DFT results

aluminum nitride (AlN), Ge_Al–Ge_Al complex; HSE06 (remark: the host may rearrange around Ge_Al–Ge_Al(-2)); binding energy (positive if they attract) (Ge_Al(-1) + Ge_Al(-1) → Ge_Al–Ge_Al(-2)): 0.09 eV
zinc telluride (ZnTe), V_Zn defect; HSE06; net spin moment (charge -1): 1 μB; net spin moment (charge -2): 0 μB
CaCrAlO4 (space group Pnma, #62), disordered solid solution; r²SCAN+U; formation energy: -3.0 eV/atom
Ag2P2O7(110) (space group C2/m, #12), 2 O termination above Ag, from the bulk band edges; HSE06; electron affinity: 5.4 eV